DFT results

Compound & Case & Theory & Remark & Excess normal force per unit width per face along the 7.18 Å cell edge (positive in tension) [N/m] & Excess stress per surface transverse to the 7.18 Å cell edge (positive values tensile) [N/m] & abs. excess shear stress (per face, along the 7.18 Å cell axis) [N/m] \\
\hline
unsupported 5-cation-layer ZrO$_2$ (111) slab cleaved from the cubic Fm-3m phase & each surface carrying 2 added H$_2$O per 45 Å² & r²SCAN+rVV10 & not checked against measurements; the film left that phase as it relaxed, and what it became depends on the search & 3.26 & 2.42 & 0.00 \\